First-principles data

α-cristobalite SiO₂(101) surface with a single-silanol density of 4.9 nm⁻², reaction O-H* + Cr(acac)3 → O-Cr(acac)2* + Hacac (first ligand exchange), 1.63 nm² simulation cell by r²SCAN+rVV10 (remark: the saddle may be that of another motion) -> zero-point correction to the activation barrier (from the adsorbed state) -0.02 eV
reaction Ni(dmap)2* → Ni(dmap)* + dmap* on Al/Ni-terminated NiAl(110) precovered with 12.2 Al per nm², 1.64 nm² cell, dmap: 1-dimethylamino-2-propoxide by rev-vdW-DF2 (remark: this method missed its lab check on clean surfaces' barriers; the saddle is mainly another motion than the bond's breaking; DFT didn't follow the whole path; further bonds break past the saddle) -> activation barrier from the adsorbed reactant 0.12 eV, energy of the transition state relative to the gas-phase reactant -2.19 eV
clean ZnO(101̄0) surface (wurtzite, B4), reaction AlMe2* → AlMe* + Me* (further dissociation; following AlMe3 → AlMe2* + Me*; the grafted Al is bonded to two O and one Zn of the surface), 1.34 nm² simulation cell by r²SCAN+rVV10 -> Al-C distance at the transition state (a bond that the reaction breaks) 3.74 Å, lower bound on the transition state's imaginary frequency 129 cm-1
clean Si(100)-p(2×2) asymmetric-dimer surface after addition of 10.2 Cl/nm², one impact of a neutral 15 eV Ar atom, incidence angle 0° from the normal, aiming point displaced 0.1 Å from the centre of the widest gap between the outermost atoms, closest approach of the incident line 0.29 Å to Cl 1.1 Å down and 0.60 Å to Si 3.0 Å down from the top, substrate temperature 0 K by r²SCAN molecular dynamics (remark: not checked against measurements; one trajectory, not a mean) -> number of the slab's bonds left broken (between the atoms that remain, after relaxing) 2, number of new bonds in the slab (between the atoms that remain, after relaxing) 2
orthorhombic antipolar ZrO₂ (space group No. 61, Pbca) containing lanthanum on 6.25% of its cation sites and charge-balancing oxygen vacancies on 1.56% of its O sites, film constrained in plane to the (001) net of the polar phase, biaxially strained by +2%, own lowest-energy orientation, alloy modeled by one Zr₃₀La₂O₆₃ SQS by PBEsol (remark: not checked against measurements) -> shortest edge of the pseudocubic cell 4.974 Å, middle edge of the pseudocubic cell 5.178 Å, longest edge of the pseudocubic cell 5.390 Å
ZrSiO₄ [I4₁/amd], vacancy–Y complex (v_O–Y_Zr), charge 0, spin 1/2, about Cs symmetry, nucleus: O with 1 Si at 1.61 Å and 2 Zr at 2.23 to 2.25 Å, 1.61 Å from the atom with the most spin by r²SCAN on HSE06 geometries (remark: this charge is never the stable one; in a test radical the isotropic part was over 25% off the all-electron value) -> isotropic ¹⁷O hyperfine coupling a -57.3 MHz, axial ¹⁷O hyperfine coupling b (A∥ = a + 2b) -14.4 MHz
bare (111)-oriented nickel surface, ordered monolayer of the alkyne C14H26 (R-C≡CH → RCC* + ½ H2, R = dodecyl), coverage 3.85 molecules nm⁻², 1 per surface cell by optB88-vdW on rev-vdW-DF2 geometries (remark: not checked against measurements) -> reaction energy per molecule (from the uncoated surface and the gas, negative if favourable) -3.09 eV
breaking of the Si-O bond in Si(C(CH₃)₃)(OH)₂-OSiH₃ by HF and H₃O⁺ in water (a low-k film or silane monolayer modelled as a cluster), 3 more waters included explicitly, 1 mol dm⁻³ etchant with its components already associated, proceeds associatively by ωB97M-V/SMD//B3LYP-D4 (remark: this method missed its lab check) -> electronic energy of the third intermediate relative to the separated reactants (adduct) -33.3 kJ/mol, electronic energy of the fourth transition state relative to the separated reactants (Si-O breaks) -27.2 kJ/mol, electronic energy of the product complex relative to the separated reactants -65.2 kJ/mol
NbF₅ on CH₃-covered, Si-terminated NbSi₂(101̄2) (CH₃ coverage 6.5 nm⁻²), periodic surface cell of 1.53 square nanometres by rev-vdW-DF2 (remark: the surface itself rearranges; an adsorbed state may be short-lived; may include a further rebuilding of the surface) -> longest Nb-F bond length within the adsorbate 1.90 Å
vacuum-separated ZrO₂ (1̄11) slab containing 6 cation layers and constructed from the monoclinic structure (space group P21/c), bare, 1 Y_Zr + 1 H_i per 44 Å² cell, dopants in the second cation layer by PBEsol on r²SCAN+rVV10 geometries (remark: the same calculation in r2SCAN+rVV10 missed its lab check) -> segregation energy from the film's middle (negative if favorable) 0.017 eV per Y
Al₀.₂₅Ga₀.₇₅N/Si₃N₄ heterostructure formed on the polar surfaces of Al₀.₂₅Ga₀.₇₅N, Ga atom (bonded to 4 N at 1.92 to 1.95 Å; 2.2 Å from the defect's centre; 6.0 Å into the Al0.25Ga0.75N from the interface at the metal face (0001) of Al0.25Ga0.75N) at interstitial H (charge +1; 3.9 Å into the Al0.25Ga0.75N from the interface at the metal face (0001) of Al0.25Ga0.75N) in a stack by r²SCAN ΔSCF on HSE06 geometries (remark: atoms' shifts narrowly missed their lab check; one small model of the interface) -> core-level Ga 2p binding-energy shift (relative to the same atom without the defect) 0.44 eV
gas-phase reaction SiH₃N(CH₃)₂ + CH₃CH(CH₃)OH → SiH₃OCH(CH₃)₂ + HN(CH₃)₂ by ωB97M-V//ωB97X-D3(BJ) (remark: this method missed its lab check on activation energies) -> activation enthalpy at 298 K (from separated reactants, singlet path) 50.8 kJ/mol
the reaction CH2CC* → CHCC* + H* on Al/Cu-terminated η2-CuAl(001) (axes b < c < a) by harmonic transition-state theory on RPBE//rev-vdW-DF2 -> log10 of the forward rate constant in s⁻¹ (200 °C) 2.5, log10 of the forward rate constant in s⁻¹ (300 °C) 4.4, log10 of the forward rate constant in s⁻¹ (400 °C) 5.8, log10 of the backward rate constant in s⁻¹ (300 °C, per site at unit coverages) 7.5
IrSi [Pnma], Ar bound to the Si vacancy by PBEsol on rescaled r²SCAN geometries (remark: not checked against measurements; the small cell strains the interstitial, raising its energy) -> log10 of the vacancies per host atom needed to trap half of the Ar (100 °C) -46.9, log10 of the vacancies per host atom needed to trap half of the Ar (400 °C) -26.2, log10 of the vacancies per host atom needed to trap half of the Ar (800 °C) -16.6
Cu [Fm3̄m], cleavage along a (111) plane doped with Bi at Cu sites, Γ_Bi = 6.03 nm⁻² (1 per 3 primitive 2D cells), cell charge q = 0, cleaved between atomic planes spaced by 2.06 Å by r²SCAN+rVV10 on r²SCAN geometries (remark: not checked against measurements; the guests by themselves already part the crystal) -> relaxed work of separation (both faces together) 1.436 J/m²
amorphous In-Ga-Zn oxide (In:Ga:Zn = 3:2:1), O atom (bonded to 1 In, 1 Ga and 1 Zn; 3.94 Å from the defect) at an O vacancy holding one H (charge -1; as H on metal; the missing O was bonded to 1 In, 1 Ga and 1 Zn; nearest metals Zn at 1.9 Å, Ga at 1.9 Å, In at 2.2 Å, Ga at 3.2 Å and In at 3.7 Å) by r2SCAN (remark: such values missed their lab check; a learned potential made the glass; metals trap two of the electrons, and in HSE06 such forms are almost never as stable as charge +1) -> quadrupole coupling C_Q of ¹⁷O 4.76 MHz, field-gradient asymmetry η 0.65